CrF6LiMn [P2/c]
functional: GGA-PBE
volume: 15 Å³ per atom

FFeNiO4P [C2/c]
functional: PBE+U
volume: 12 Å³ per atom

O6SiSr2Zr [Fm-3m]
functional: r²SCAN
volume: 12 Å³ per atom

F6PoRb2 [Fm-3m]
functional: PBE0
volume: 22 Å³ per atom

BiPtRb [P213]
functional: r²SCAN
volume: 34 Å³ per atom

Br2ClCsGe [Pmn21]
functional: r²SCAN+rVV10
volume: 34 Å³ per atom

Ba3Ti2O6(O2) [Cm]
functional: r²SCAN
volume: 15 Å³ per atom

AlB2MoO6 [R-3]
functional: r²SCAN+U
volume: 9 Å³ per atom

Al3CdLa2 [Pmma]
functional: r²SCAN
volume: 23 Å³ per atom

BeIrY [Pnma]
functional: r²SCAN
volume: 17 Å³ per atom

AlNi2 [Cmmm]
functional: r²SCAN
volume: 11 Å³ per atom

Gd8O5N4H2 [R-3m]
functional: r²SCAN
volume: 14 Å³ per atom